1. HfZrTa2Si2 (hafnium zirconium tantalum silicide) (space group I4mm, No. 107): MS0 N(E) within ~0.2 eV of EF 0.473 states/eV per atom
2. WNi3 (space group P63/mmc), on the lattice of WIr3: HISS (remark: doubtful) N(E) within ~0.2 eV of EF 0.449 states/eV per atom
3. fluorite-type PtAl2: TPSS N(E) within ~0.2 eV of EF 0.392 states/eV per atom, mean Fermi velocity ⟨vF⟩ 10.04 10⁵ m/s
4. YScTe (yttrium scandium telluride) (space group P4/nmm, No. 129): r²SCAN (remark: doubtful: the average over energy may be far from the value at the Fermi level itself, and can even change the other way) N(E) within ~0.2 eV of EF 0.875 states/eV per atom
5. Sc3CoAl3Ga2 intermetallic (space group P-62m, No. 189): HSE06 N(E) within ~0.2 eV of EF 0.305 states/eV per atom
6. Sc6TaSbO2 (space group Fm-3m, No. 225): WC N(E) within ~0.2 eV of EF 1.211 states/eV per atom
7. Sr2PdGa3 intermetallic (space group Pmm2, No. 25): HSE06 N(E) within ~0.2 eV of EF 0.471 states/eV per atom
8. Mo3Al5 (space group Cmmm), on the lattice of Ta3Al5: HSE06 N(E) within ~0.2 eV of EF 0.593 states/eV per atom